compound  symmetry  system  theory  result  lab value
Y2Al3N5  Immm  -  r2SCAN meta-GGA  density 4.907 g/cm³; mean distance to the nearest neighbour 2.124 Å; lattice constant a 3.093 Å; lattice constant b 4.608 Å; lattice constant c 15.61 Å; mean distance from the Al site to its 6 nearest neighbours 2.194 Å  -
TiScO3  R3c  -  DFT (PBEsol)  density 4.314 g/cm³; mean distance to the nearest neighbour 1.999 Å; lattice constant a 5.194 Å; lattice constant c 13.92 Å; mean distance from the Sc site to its 6 nearest neighbours 2.124 Å  -
InS  C2/m  -  PBE+D3(BJ)  density 5.306 g/cm³; mean distance to the nearest neighbour 2.553 Å; lattice constant a 11.69 Å; lattice constant b 3.973 Å; lattice constant c 4.238 Å; β of the conventional cell 110.9 °  InS (orthorhombic, Pnnm): density 5.2 g/cm³ (298 K)
PbGaAlTe4  I222  -  DFT (PBE)  density 5.879 g/cm³; mean distance to the nearest neighbour 2.775 Å; lattice constant a 6.730 Å; lattice constant b 8.254 Å; lattice constant c 8.281 Å; mean distance from the Pb site to its 8 nearest neighbours 3.479 Å  -
BaSrZrNbO6  F-43m  +1.6% isotropic strain within the (110) plane  DFT (PBEsol)  density 5.981 g/cm³; mean distance to the nearest neighbour 2.196 Å; shortest distance from Sr to its first shell of neighbours 2.861 Å; longest distance from Sr to its first shell of neighbours 2.965 Å; strain normal to the (110) plane -1.257 %  -
TaGe  F-43m  -  DFT (PBE)  density 8.406 g/cm³; mean distance to the nearest neighbour 2.534 Å; lattice constant a 5.852 Å; mean distance from the Ta site to its 4 nearest neighbours 2.534 Å  -
SnFCl  P4/nmm  -  r2SCAN meta-GGA  density 4.876 g/cm³; mean distance to the nearest neighbour 2.664 Å; lattice constant a 4.002 Å; lattice constant c 7.365 Å; mean distance from the Sn site to its 4 nearest neighbours 2.485 Å  -
Sc2Ge2S5  P-3m1  -  rev-vdW-DF2  density 3.533 g/cm³; mean distance to the nearest neighbour 2.597 Å; lattice constant a 3.760 Å; lattice constant c 15.18 Å; mean distance from the S site to its first shell of neighbours 2.654 Å  -
SnSe  P4/nmm  -  rev-vdW-DF2  density 5.969 g/cm³; mean distance to the nearest neighbour 2.890 Å; lattice constant a 5.155 Å; lattice constant c 4.139 Å; mean distance from the Se site to its 4 nearest neighbours 2.890 Å  SnSe (orthorhombic, Pnma): density 6.179 g/cm³ (300 K)
Cu2AlSn  P-6m2  -  DFT (PBEsol)  density 6.821 g/cm³; mean distance to the nearest neighbour 2.489 Å; lattice constant a 3.921 Å; lattice constant c 4.986 Å; mean distance from the Cu site to its 8 nearest neighbours 2.562 Å  -
PdCuNiSn  Pmn2_1  -  DFT (PBE)  density 9.837 g/cm³; mean distance to the nearest neighbour 2.683 Å; lattice constant a 4.426 Å; lattice constant b 4.772 Å; lattice constant c 5.553 Å; mean distance from the Pd site to its 12 nearest neighbours 2.756 Å  -
ScAl2B3N6  P-6m2  -  r2SCAN+D3(BJ)  density 2.363 g/cm³; mean distance to the nearest neighbour 1.705 Å; lattice constant a 2.951 Å; lattice constant c 20.08 Å; mean distance from the Sc site to its 3 nearest neighbours 1.703 Å  -
BaCuSnO4  I4mm  -  DFT (PBEsol)  density 6.707 g/cm³; mean distance to the nearest neighbour 2.106 Å; lattice constant a 3.819 Å; lattice constant c 13.02 Å; mean distance from the Ba site to its 4 nearest neighbours 2.590 Å  -
ReTeMoO9  Amm2  -  DFT (PBE)  density 4.842 g/cm³; mean distance to the nearest neighbour 1.829 Å; lattice constant a 3.788 Å; lattice constant b 5.558 Å; lattice constant c 18.04 Å; mean distance from the Re site to its 4 nearest neighbours 1.824 Å  -
SnTe2  Fd-3m  -  DFT (PBEsol)  density 6.855 g/cm³; mean distance to the nearest neighbour 2.971 Å; lattice constant a 11.32 Å; mean distance from the Te site to its 3 nearest neighbours 2.971 Å  -
TaAsSi  P3_212  -  DFT (PBEsol)  density 10.26 g/cm³; mean distance to the nearest neighbour 2.637 Å; lattice constant a 4.863 Å; lattice constant c 6.733 Å; mean distance from the As site to its 10 nearest neighbours 2.744 Å  -
Nb2HfSi6  C222  -  DFT (PBEsol)  density 6.637 g/cm³; mean distance to the nearest neighbour 2.589 Å; lattice constant a 4.830 Å; lattice constant b 8.314 Å; lattice constant c 6.640 Å; mean distance from the Hf site to its 10 nearest neighbours 2.730 Å  -
InBNP  P3m1  -  DFT (PBE)  density 5.016 g/cm³; mean distance to the nearest neighbour 1.828 Å; lattice constant a 3.375 Å; lattice constant c 5.725 Å; mean distance from the In site to its 3 nearest neighbours 2.159 Å  -
Ti2CO  P-6m2  -  DFT (PBE)  density 4.906 g/cm³; mean distance to the nearest neighbour 2.171 Å; lattice constant a 3.020 Å; lattice constant c 5.302 Å; mean distance from the Ti site to its 6 nearest neighbours 2.191 Å  -
PbSnO3 (lead metastannate)  P4mm  -  rev-vdW-DF2  density 8.879 g/cm³; mean distance to the nearest neighbour 2.152 Å; lattice constant a 4.102 Å; mean distance from the Sn site to its first shell of neighbours 2.018 Å  PbSnO3 (phase not stated): density 8.1 g/cm³
WCo2Si  Fm-3m  -  DFT (PBEsol)  density 11.54 g/cm³; mean distance to the nearest neighbour 2.489 Å; lattice constant a 5.747 Å; mean distance from the W site to its 8 nearest neighbours 2.489 Å  -
NaAsNBr  R3m  -  r2SCAN meta-GGA  density 4.627 g/cm³; mean distance to the nearest neighbour 2.426 Å; lattice constant a 3.399 Å; lattice constant c 20.65 Å; mean distance from the Br site to its 6 nearest neighbours 2.908 Å  -
Hf2TiNbN4  Cmmm  -  r2SCAN meta-GGA  density 10.59 g/cm³; mean distance to the nearest neighbour 2.186 Å  -
BaMn2SnO6  P4/mmm  -  DFT (PBEsol)  density 6.784 g/cm³; mean distance to the nearest neighbour 2.060 Å; lattice constant a 3.850 Å; lattice constant c 7.628 Å; mean distance from the Mn site to its 6 nearest neighbours 1.921 Å  -